DFT results

When the reaction GeH3* + H* → GeH2* + H2(g) (elimination from an adsorbed fragment; the group's H leaves with the other site's H) at two bonded surface atoms (Si-GeH3 and Si-H) on Si(110) surface with all other surface sites capped by H (1.25 nm² slab cell) is calculated with r2SCAN+rVV10 (remark: not checked against measurements; may be too high, as the path was followed without spin), the Ea is 2.39 eV and the overall barrier height, largest energy difference between any state and a later, higher one, counting desorption is 2.39 eV. When the reaction B(CH3)3(g) → B(CH3)2* + CH3* (dissociative adsorption; B(CH3)2 goes to the C atom and CH3 to the Si atom) at two bonded surface atoms (bare Si and bare C) on 4H-SiC(11-20), otherwise H-terminated (1.07 nm² slab cell) is calculated with RPBE//r2SCAN+rVV10 (remark: r2SCAN+rVV10 missed its lab check on barriers), the activation energy from the adsorbed state is 0.70 eV, the ETS relative to separated reactants is 0.94 eV, the activation energy for the back reaction is 1.54 eV and the effective energy barrier (largest climb from any state to any later state on the path) is 0.94 eV.